Crystal	Symmetry	Case	Functional	Result
Cs$_2$LiAlCl$_6$	No. 225	at 1 GPa	HSE12s	calculated band gap E$_g$ 5.63 eV
TiTaCo2Si2	Amm2	-2.4% biaxial strain in the (010) plane	r2SCAN meta-GGA	lattice parameter along the a axis 3.735 Å; b-axis lattice constant 3.332 Å; cell parameter along the c axis 12.36 Å; ρ$_{calc}$ 8.698 g/cm^3; mean nearest-neighbour (NN) spacing 2.457 Å; minimum first-shell distance around Co 2.412 Å
Zn$_2$TiGeO$_6$	No. 146	-	N12	V/N 9.7 Å3/atom
Mg$_2$GeSe$_4$	No. 227	at 4.5 GPa	BLYP	V/N 23.1 Å3/atom